Calculated properties

SiC (F-43m), Lomer edge dislocation, Burgers vector 1/2⟨110⟩, line along ⟨110⟩, glide plane (001), core structure: 5/7 ring, dipole array with cores 15 Å apart | DFT-r2SCAN (remark: not checked against measurements; the crystal between the cell's cores is strongly sheared) | shortest Si-C bond (at the Si core) 1.80 Å | longest Si-C bond (at the Si core) 2.18 Å | Si-Si bond length (at the Si core) 2.30 Å